According to LDA, rutile TiO2 with 2 Al for Ti and 1 O vacancy in 16 formula units (lowest arrangement found, (001) film at +1% biaxial strain, space group Fmm2, the ideal rutile cell's axes a ≤ b) (remark: not checked against measurements; the rutile cell can't hold a distortion that may lower it; functionals disagree on whether it's polar; the cell is polar, so this may be a frozen ferroelectric's response; undoped rutile TiO2 comes out much too soft; includes local shifts around the defects) has an ionic polarisation using formal charges of 8.0 μC cm⁻².